| Crystal | Symmetry | Method | Calculated minimum direct energy gap [eV] |
|---|---|---|---|
| BeZn3SeTe3 | Cm | PBEsol | 1.057 |